Calculations on the (110) surface of RhIrP [P42/mmc] with r²SCAN yield a work function of 5.0 eV.